DFT results

When orthorhombic NaSiB6 in Cmce is calculated with r2SCAN+rVV10 with the gap of HSE06, with independent particles, the largest principal static electronic refractive index n(0) is 2.73 and the effective single-oscillator energy is 6.7 eV. We ran r2SCAN with the gap of G0W0@r2SCAN, with independent particles on Hf4TiSn3O16 in P2 (gap: G0W0) and found that its largest principal static electronic refractive index n(0) is 2.02 and its effective single-oscillator energy is 10.4 eV. We ran r2SCAN with the gap of G0W0@r2SCAN, with independent particles on orthorhombic BIBO (gap: G0W0) and found that its largest principal static electronic refractive index n(0) is 1.97 and its effective single-oscillator energy is 10.7 eV.